Co₃IrP₄Ti₄ (P4̄3m), with the lattice vectors of Ti₄Co₃IrAs₄
functional: RS-DDH
strong-absorption onset (α = 10 μm⁻¹): 2.164 eV
R at 589 nm: 50.57 %
index of refraction at 589 nm: 5.910
extinction coefficient κ (λ = 589 nm): 0.287
index of refraction at 193 nm: 1.949
extinction coefficient κ (λ = 193 nm): 2.368

Ag₂CdSnTe₄ (I4̄2m), [001] axis strained uniaxially by +2%
functional: DFT (r2SCAN)
strong-absorption onset (α = 10 μm⁻¹): 1.184 eV
R at 589 nm: 26.47 %
index of refraction at 589 nm: 2.911
extinction coefficient κ (λ = 589 nm): 0.735
index of refraction at 193 nm: 1.523
extinction coefficient κ (λ = 193 nm): 2.077

thortveitite-type As₂Mg₂O₇
functional: SOGGA
strong-absorption onset (α = 10 μm⁻¹): 4.747 eV
R at 589 nm: 9.354 %
index of refraction at 589 nm: 1.881
extinction coefficient κ (λ = 589 nm): 0.000
index of refraction at 193 nm: 1.959
extinction coefficient κ (λ = 193 nm): 0.506

Cu4ZrS4 (I-42m)
functional: hybrid DFT (HSE06)
strong-absorption onset (α = 10 μm⁻¹): 3.267 eV
R at 589 nm: 24.39 %
index of refraction at 589 nm: 2.951
extinction coefficient κ (λ = 589 nm): 0.000
index of refraction at 193 nm: 1.993
extinction coefficient κ (λ = 193 nm): 0.734

CaTiP2O8 (C2/m), +2.4% biaxial strain in the (100) plane
functional: DFT (r2SCAN)
strong-absorption onset (α = 10 μm⁻¹): 3.435 eV
R at 589 nm: 10.74 %
index of refraction at 589 nm: 1.975
extinction coefficient κ (λ = 589 nm): 0.000
index of refraction at 193 nm: 1.674
extinction coefficient κ (λ = 193 nm): 0.385

GaO₈Pb₄Ta (Cmmm), with the lattice vectors of Ba₄GaTaO₈
functional: DFT (r2SCAN)
strong-absorption onset (α = 10 μm⁻¹): 3.184 eV
R at 589 nm: 23.17 %
index of refraction at 589 nm: 2.856
extinction coefficient κ (λ = 589 nm): 0.000
index of refraction at 193 nm: 2.044
extinction coefficient κ (λ = 193 nm): 1.987

GaAlSTeSe (P1)
functional: B3PW91
strong-absorption onset (α = 10 μm⁻¹): 3.667 eV
R at 589 nm: 19.58 %
index of refraction at 589 nm: 2.587
extinction coefficient κ (λ = 589 nm): 0.000
index of refraction at 193 nm: 2.712
extinction coefficient κ (λ = 193 nm): 2.090

S₅Se₂TeZn₈ (P3m1), (0001) biaxial strain, ε∥ = +1.5%, ε⊥ = 0
functional: DFT (PBEsol)
strong-absorption onset (α = 10 μm⁻¹): 2.887 eV
R at 589 nm: 24.39 %
index of refraction at 589 nm: 2.942
extinction coefficient κ (λ = 589 nm): 0.159
index of refraction at 193 nm: 1.959
extinction coefficient κ (λ = 193 nm): 2.129